DFT results

Compound  System  Method  Remark  0 K thermochemical threshold energy [eV]
gas-phase dissociative electron attachment e⁻ + AlCl2(hfac) → AlCl2⁻ + hfac  hfac: hexafluoroacetylacetonato  ωB97M-V//ωB97X-D3(BJ)  not checked against measurements  3.52
gas-phase electron-impact dissociative ionization e + (CF3)2CHOH → (CF3)2COH⁺ + H + 2e  parent molecule: hexafluoroisopropanol  ωB97M-V//ωB97X-D3(BJ)  -  12.72
dissociative electron ionisation of isolated Rh(C2H4)(CO) (products: Rh(C2H4), CO⁺, 2 e⁻)  -  B2GP-PLYP-D3(BJ)//ωB97X-D3(BJ)  not checked against measurements  15.89
gas-phase dissociative ionization e⁻ + GeF4(OMe2) → GeF3(OMe2) + F⁺ + 2 e⁻  -  ωB97M-V//ωB97X-D3(BJ)  not checked against measurements  22.62
gas-phase dissociative ionization e⁻ + PtCp(OH) → Pt(OH)⁺ + Cp + 2 e⁻  -  ωB97M-V//ωB97X-D3(BJ)  not checked against measurements  12.35
the gas-phase dissociative ionization e⁻ + SnH2Me2 → SnHMe2⁺ + H + 2 e⁻  -  B2GP-PLYP-D3(BJ)//ωB97X-D3(BJ)  not checked against measurements  9.80
reaction TaCl4(NC4H8)(g) + e⁻ → TaCl4(g) + NC4H8⁻(g)  ligand: pyrrolidino  ωB97M-V//ωB97X-D3(BJ)  not checked against measurements  2.75
the gas-phase dissociative ionization e⁻ + PtOF2 → PtF2 + O⁺ + 2 e⁻  -  PBE0-D3(BJ)//ωB97X-D3(BJ)  not checked against measurements  16.31
gas-phase dissociative electron attachment e⁻ + SiCpF2 → SiF2 + Cp⁻  -  B2GP-PLYP-D3(BJ)//ωB97X-D3(BJ)  not checked against measurements  -0.74
electron-attachment-induced fragmentation of vapor-phase CH2F2 into CHF2⁻ and neutral H  -  PBE0-D3(BJ)//ωB97X-D3(BJ)  not checked against measurements  3.64
electron-induced heterolytic cleavage CoFCl2 → CoCl2⁺ + F⁻ in the gas phase  -  PBE0-D3(BJ)//ωB97X-D3(BJ)  not checked against measurements  10.02
gas-phase dissociative ionization e⁻ + InH3(NHMe2) → InH2(NHMe2) + H⁺ + 2 e⁻  -  PBE0-D3(BJ)//ωB97X-D3(BJ)  not checked against measurements  16.68
the gas-phase dissociative electron attachment e⁻ + GeMe3(OCH2CF3) → GeMe2(OCH2CF3) + CH3⁻  -  B2GP-PLYP-D3(BJ)//ωB97X-D3(BJ)  not checked against measurements  3.44
electron-induced heterolytic cleavage SeHI → SeH⁺ + I⁻ in the gas phase  -  PBE0-D3(BJ)//ωB97X-D3(BJ)  not checked against measurements  8.60
gas-phase dissociative ionization e⁻ + Ni(MeCp)H → NiH + MeCp⁺ + 2 e⁻  -  PBE0-D3(BJ)//ωB97X-D3(BJ)  not checked against measurements; a ground state's spin is unsure  10.65
the gas-phase dissociative ionization e⁻ + GaBr3(SMe2) → GaBr3 + Me2S⁺ + 2 e⁻  -  ωB97M-V//ωB97X-D3(BJ)  not checked against measurements  9.67
gas-phase dissociative ionization e⁻ + FeCp(SiH3)(CO) → FeCp(CO)⁺ + SiH3 + 2 e⁻  -  PBE0-D3(BJ)//ωB97X-D3(BJ)  not checked against measurements; a ground state's spin is unsure  8.96
the gas-phase dissociative electron attachment e⁻ + SnH → Sn + H⁻  -  B2GP-PLYP-D3(BJ)//ωB97X-D3(BJ)  not checked against measurements; an atom's spin-orbit lowering may be too small  1.94
the gas-phase dissociative ionization e⁻ + TaI3 → TaI2⁺ + I + 2 e⁻  -  ωB97M-V//ωB97X-D3(BJ)  not checked against measurements; includes a large, rough spin-orbit shift; a ground state's spin is unsure  10.70
electron-attachment-induced fragmentation of vapor-phase CrO2Cl(NH2) into CrO2(NH2)⁻ and neutral Cl  -  PBE0-D3(BJ)//ωB97X-D3(BJ)  not checked against measurements; the double hybrid and the other functionals disagree  0.80
gas-phase dissociative ionization e⁻ + [GaH3]2 → GaH3⁺ (as loosely held pieces) + GaH3 + 2 e⁻  -  CCSD(T)//ωB97X-D3(BJ)  not checked against measurements  11.33
GeCl(NH2) + Cl⁺ + 2e⁻ channel in the electron ionization of gas-phase GeCl2(NH2)  -  PBE0-D3(BJ)//ωB97X-D3(BJ)  not checked against measurements  15.02
electron-induced heterolytic cleavage WH2F4 → WHF4⁺ + H⁻ in the gas phase  -  ωB97M-V//ωB97X-D3(BJ)  not checked against measurements  10.30
the gas-phase dissociative electron attachment e⁻ + NbO2(OH) → NbO2⁻ + OH  -  B2GP-PLYP-D3(BJ)//ωB97X-D3(BJ)  not checked against measurements  3.30
the gas-phase ion-pair formation e⁻ + C2F5CN → C2F5⁺ + CN⁻ + e⁻  parent molecule: pentafluoropropionitrile  CCSD(T)//ωB97X-D3(BJ)  not checked against measurements  10.13
gas-phase electron-impact dissociative ionization e + WF6 → WF5⁺ + F + 2e  -  B2GP-PLYP-D3(BJ)//ωB97X-D3(BJ)  not checked against measurements  14.06
the gas-phase dissociative ionization e⁻ + B(NHMe)3 → B(NHMe)2⁺ + NHMe + 2 e⁻  -  PBE0-D3(BJ)//ωB97X-D3(BJ)  not checked against measurements  10.32
gas-phase electron-impact dissociative ionization e + GeBr2I → GeBr2⁺ + I + 2e  -  ωB97M-V//ωB97X-D3(BJ)  not checked against measurements  10.40
polar dissociation of an isolated Si(SiH3)Cl molecule to SiCl⁺ and SiH3⁻ by electron impact  -  r2SCAN-D4//ωB97X-D3(BJ)  not checked against measurements  8.46
Se⁻ + H channel of DEA to gaseous SeH  -  ωB97M-V//ωB97X-D3(BJ)  not checked against measurements  1.21
gas-phase dissociative electron attachment e⁻ + SiMe(NH2)3 → Si(NH2)3 + CH3⁻  -  ωB97M-V//ωB97X-D3(BJ)  not checked against measurements  4.04
the gas-phase dissociative electron attachment e⁻ + IrOBr → IrBr⁻ + O  -  B2GP-PLYP-D3(BJ)//ωB97X-D3(BJ)  not checked against measurements; a ground state's spin is unsure  3.54